Calculations on the gas-phase dissociation Ni(C2Me2)(CO)2 → Ni(CO)2 + MeC≡CMe (C2Me2: 2-butyne) with B2GP-PLYP-D3(BJ)//ωB97X-D3(BJ) (remark: not checked against measurements) yield a 0 K bond dissociation energy of 1.69 eV.
With transition-state theory on r²SCAN+rVV10, we obtain for the reaction [C2H3O2]* + HfCp(OMe)3 → OMe* + [C2H3O2]Hf(C5H5)(OMe)2* (HfCp(OMe)3 = (cyclopentadienyl)trimethoxohafnium) at a full inhibitor layer of acetic acid (bound by AcOH → C2H3O2* + ½ H2; 7.4 per nm²), less one molecule per cell, on clean W(110) (1.48 nm² cell, gas at 10 Pa) (remark: not checked against measurements; from a constrained structure, not a true saddle; the final products' energy is unknown; with estimated vibrations) a log10 of the net turnover frequency in s⁻¹ at 150 °C, neglecting competing reactions of -56.4, a log10 of the net turnover frequency in s⁻¹ at 250 °C, neglecting competing reactions of -47.0 and a log10 of the net turnover frequency in s⁻¹ at 350 °C, neglecting competing reactions of -40.7.
With DFT (r2SCAN), we obtain for the $\mathrm{Te_{O}}$ defect in baddeleyite (zirconium dioxide) (on the O site with 3 Zr neighbours at a mean 2.09 Å, net spin 1 μB at charge +1 and 0 μB at charge 0) (remark: it has rearranged away from the named sites; one charge is never the lowest (negative U); such energies were too low in their lab check) a photon energy of vertical emission on electron capture at charge +1, if radiative of 1.17 eV and a vertical photoionisation energy for electron release from charge state 0 of 3.05 eV.
Calculations on MoO$_2$Br$_2$(ads) → MoOBr$_2$(ads) + O(ads) on Mo(110) at a NH precoverage of 7.1 nm⁻² (1.12 nm² cell) with rev-vdW-DF2 (remark: the layer has a lower arrangement that the search missed; the layer rearranges into a higher form than its reference, and a lower one may exist; the search may have missed a lower arrangement of the layer) yield a TS Mo···O distance (bond cleavage) of 2.65 Å, a magnitude of the imaginary frequency at the transition state in the rigid-slab approximation of 17 cm-1, a Bader charge on the adsorbate in the transition state (net) of -2.41 e and a zero-point energy correction to the forward activation energy of -0.02 eV.
Calculations on the gas-phase dissociative ionization e⁻ + WOF4(OMe2) → WOF3(OMe2) + F⁺ + 2 e⁻ with ωB97M-V//ωB97X-D3(BJ) (remark: not checked against measurements) yield a 0 K thermochemical limit for the reaction of 22.48 eV.
Calculations on CH$_3$NH$_2$* → CH$_3$NH* + H* on the Si-terminated CoSi$_2$(111) surface with rev-vdW-DF2 (remark: not checked against measurements) yield a ΔE of reaction with adsorbates at infinite separation of -0.25 eV.
With r²SCAN on r²SCAN+rVV10 geometries, we obtain for a surface Ge atom (bonded to 3 Ge, and to Si of the adsorbate; 0.3 Å below the adsorbate-free surface's top heavy atom) beside the adsorbed product of the step SiMe3(NMe2) → SiMe3* + NMe2* on pristine p(2×2)-reconstructed Ge(100) with buckled dimers (coverage 0.78 per nm²) (remark: the product may have lower forms) a Ge Bader charge (ground state) of -0.20 e and a Bader charge of Ge with the core hole (hole charge included) of -0.63 e.
With HISS, we obtain for a near-interface Si dangling bond with three O back-bonds at SiO$_2$/Si-strained Si$_{0.75}$Ge$_{0.25}$(001) (3.6 Å into the amorphous SiO2 from interface 2, Fermi level at the VBM of Si0.75Ge0.25, against H2 molecules) (remark: one site in one model; not checked against measurements) a defect formation energy from the H-passivated site, charge state +1 of 2.03 eV, a defect formation energy from the H-passivated site, charge state 0 of 2.04 eV and a defect formation energy from the H-passivated site, charge state -1 of 4.04 eV.
Calculations on the gas-phase reaction AsH2(nPr) → AsH3 + propene with transition-state theory on ωB97M-V//PBE0-D3(BJ) (remark: not checked against measurements) yield a decadic logarithm of k∞ in s⁻¹ at a temperature of 200 °C of -16.9, a decadic logarithm of k∞ in s⁻¹ at a temperature of 300 °C of -11.5 and a decadic logarithm of k∞ in s⁻¹ at a temperature of 400 °C of -7.8.
With DFT (r2SCAN), we obtain for the Σ3 (111)[1-10] symmetric tilt grain boundary in fcc Rh (pulled along its normal at 0 K with the lateral lattice held, 12-site bicrystal 2.7 Å across at its narrowest with boundaries 13 Å apart, 450 eV cutoff, strain counted from the clean bicrystal's length, tension positive) an axial stress at an applied strain of 14.25% of 38.5 GPa.
Calculations on one Mg atom on unsupported monolayer h-BN with a four-atom pore (one N and its three neighbours missing) with r²SCAN+rVV10 (remark: not checked against measurements; the atom falls into the opening, which then holds it; leaving the opening costs more) yield a through-sheet diffusion barrier from where the atom lands of 0.00 eV.
With LAK on r²SCAN geometries, we obtain for an O atom (bonded to 4 In; 3.79 Å from the defect) at interstitial H (charge +1; as a hydroxyl; nearest metals In at 2.6 Å, Zn at 2.7 Å, In at 2.8 Å, Ga at 3.0 Å and In at 3.1 Å) in low-density amorphous structure of InGaZnO$_4$ at 5.53 grams per cubic centimetre (remark: such values missed their lab check; a learned potential made the glass) a ¹⁷O quadrupole coupling C_Q (eQV_zz/h) of 1.49 MHz.
Calculations on a free-standing 1.09 nm diameter [2-1-10] nanowire of WC (P-6m2) (26 atoms per repeat, as W13C13, 300 K, current along the wire) with PBEsol + non-self-consistent spin-orbit coupling on rescaled r²SCAN geometries (remark: not checked against measurements; functionals differ widely on its moments; its moments gain little, and may vanish with more k-points; run without spin, though it may be magnetic) yield a ballistic conductance for a Fermi level shift of -0.2 eV of 5.81 G₀, a ballistic conductance for a Fermi level shift of -0.1 eV of 7.00 G₀, a ballistic conductance for a Fermi level shift of +0.1 eV of 7.36 G₀ and a ballistic conductance for a Fermi level shift of +0.2 eV of 8.19 G₀.
Calculations on the etch step (*O)3Si(CF3) + HF(g) + H2O(g) → (*O)2SiF(CF3) + *OH + H2O(g) (HF breaking the Si-O back bond, with H2O as the proton's relay) on α-cristobalite SiO$_2$ cut along the (101) plane and hydroxylated to 4.9 Q³ Si–OH groups per nm² (1.63 nm² cell) with r²SCAN+rVV10 (remark: the saddle may be that of another motion) yield a change in outward dipole moment per cell from the initial surface to the transition state of 0.52 e Å.
With scalar-relativistic r²SCAN, we obtain for an isolated pair of neutral Na and Cu atoms (lowest electronic state found, classical scattering by the repulsive part of the potential, Cu striking Na at rest, by laboratory energy) (remark: not checked against measurements) a nuclear stopping cross-section ε$_n$ at an incident energy of 376 eV of 399 eV Å², a nuclear stopping cross-section ε$_n$ at an incident energy of 1129 eV of 701 eV Å², a nuclear stopping cross-section ε$_n$ at an incident energy of 3764 eV of 1100 eV Å² and a nuclear stopping cross-section ε$_n$ at an incident energy of 11292 eV of 1520 eV Å².
Calculations on gaseous NiCpCl with ωB97M-V//ωB97X-D3(BJ) yield a multiplicity of the most stable spin state of 3.
Calculations on an H atom (neighbours In at 2.20 Å (which has 6 O); nearest O at 2.30 and 2.39 Å) with the most spin in its sphere at interstitial H (charge 0; as H on metal; nearest metals In at 2.2 Å, In at 2.6 Å, Ga at 2.6 Å, In at 2.7 Å and In at 3.0 Å) in a-InGaZnO (In:Ga:Zn = 4:1:1) with DFT (r2SCAN) (remark: a learned potential made the glass; the structure isn't a minimum in HSE06; this form is never the stable one in HSE06) yield a s-projected atomic spin population (PAW sphere) of 0.294 electrons.
With HSE06 on r²SCAN geometries, we obtain for Si (Fd-3m) with Ge on 1.85% of the Si sites (9.2×10²⁰ cm⁻³) (periodic array of neutral dopants, at the undoped r2SCAN lattice, no spin-orbit coupling) (remark: not checked against measurements) an Ω$_{cell}$ × rms electron–dopant matrix element M$_{kk}$′ for k and k′ 1.09 Å⁻¹ apart at 0.14 eV from the band edge of 9 eV Å³.
With r²SCAN-D4//ωB97X-D3(BJ), we obtain for the gas-phase reaction Si(CH3)3(OCH3) + Si(OH)(NH2)3 → Si(CH3)3(OSi(NH2)3) + CH3OH (second reactant: a molecular model of a silanol on nitride; surface modeled: silicon nitride) (remark: not checked against measurements) a 298 K activation enthalpy for the singlet channel measured from the separated-reactant asymptote of 99.7 kJ/mol.
Calculations on the electron-attachment-induced fragmentation of vapor-phase HOI into OH⁻ and neutral I with B2GP-PLYP-D3(BJ)//ωB97X-D3(BJ) (remark: not checked against measurements) yield a 0 K thermochemical limit for the reaction of 0.18 eV.
Calculations on the etch step (*Si)Si(OH)3 + H2O(g) + NH3(g) → *SiH + NH3(g) + Si(OH)4(g) (H2O breaking the last Si-Si back bond, with NH3 as the proton's relay; once the site has reacted with 2 H2O) on (111) surface of silicon with every outermost atom terminated by a single hydrogen atom (1.15 nm² cell) with HSE06-D3(BJ)//r²SCAN+rVV10 with a CCSD(T) cluster correction (remark: not checked against measurements; may include the relief of strain in an etched pit) yield an energy of the separated products relative to the separated reactants of -1.44 eV, a reaction energy from separated reactants to adsorbed products of -2.05 eV and an E$_{des}$ (both gaseous products together) of 0.60 eV.
With rev-vdW-DF2 on r²SCAN+rVV10 geometries, we obtain for Re single atom on pristine 1H-phase MoS$_2$ monolayer, free-standing (remark: not checked against measurements; the top is a crossing of two electronic states; assumes that the spin changes freely; a lower state that displaces an atom of the sheet isn't counted) a trans-sheet penetration energy barrier measured from the deepest adsorption or binding site of 2.50 eV.
Calculations on SrPt2As2 (P4/nmm) (r2SCAN structure) with PBEsol + Boltzmann transport with a constant relaxation time (remark: the same calculation in r2SCAN missed its lab check on Hall coefficients for a constant mean free path; so anisotropic that a polycrystal's value can lie far from the mean) yield an ordinary low-field Hall coefficient R$_H$ for B ∥ a at 295 K (negative for electrons) of 6.63 ×10⁻¹⁰ m³/C, a low-field ordinary R$_H$ (295 K, H ∥ c) of -2.38 ×10⁻¹⁰ m³/C and a directionally averaged low-field Hall coefficient R$_0$ at T = 295 K of 3.63 ×10⁻¹⁰ m³/C.
With PBEsol on HSE06 geometries, we obtain for the $\mathrm{Cu_{Zn}}$-$\mathrm{F_{O}}$ associate in zinc oxide (charge +1, spin 1/2, about Cs symmetry, nucleus: F with 3 Zn at 2.10 to 2.12 Å, part of the defect, 2.48 Å from the atom with the most spin) (remark: in a test radical the isotropic part was over 25% off the all-electron value) an a$_{iso}$(¹⁹F) of -17.0 MHz and a ¹⁹F dipolar hyperfine coupling T (A∥ = A$_{iso}$ + 2T) of 2.76 MHz.